| crystal | symmetry | case | functional | result |
|---|---|---|---|---|
| hexagonal MoN | P6_3/mmc | +3% biaxial strain in (0001), no Poisson relaxation | AM05 | DOS within ~0.2 eV of EF 0.441 states/eV per atom |
| Ru3Rh | P-6m2 | -1.5% biaxial strain in the (0001) plane | PBE | DOS within ~0.2 eV of EF 0.887 states/eV per atom; average vF 5.301 10⁵ m/s; strain-induced change in total energy 11.76 meV/atom; ⟨σ∥⟩ (tension positive) -9.848 GPa |